formula & method & remark & jump rate per path parallel to the step at its foot, 25 °C [s⁻¹] & jump rate per path parallel to the step at its foot, 100 °C [s⁻¹] & jump rate per path parallel to the step at its foot, 250 °C [s⁻¹] & jump rate per path parallel to the step at its foot, 400 °C [s⁻¹] \\
\hline
a single Ta adatom at an A step (with a square microfacet) of Rh(111) & transition-state theory on r²SCAN+rVV10 with PBEsol's prefactor & this method missed its lab check on barriers; the adatom is metastable, as it's lower once it enters or rearranges the surface; the slab's magnetism may be an artefact & 5.7 & 1200 & 590000 & 1.8e+07 \\
single adatom of Au at a step of type A (square microfacet) on Ir(111) & transition-state theory on r²SCAN+rVV10 & this method missed its lab check on barriers & 6000 & 330000 & 3.3e+07 & 4.1e+08 \\